Calculated properties

amorphous InGaZnO4 of low density (4.75 g/cm³), Ga atom (bonded to 4 O; 3.32 Å from the defect) at an O vacancy holding two H (charge +2; as one H on metal and a hydroxyl; the missing O was bonded to 1 Ga and 2 Zn; nearest metals Ga at 1.8 Å, Zn at 2.5 Å, Zn at 2.8 Å, In at 3.1 Å and Ga at 3.7 Å) / r²SCAN (remark: such values missed their lab check; a learned potential made the glass) / ⁷¹Ga NMR quadrupolar coupling parameter C_Q: 20.2 MHz / electric-field-gradient (EFG) asymmetry η: 0.74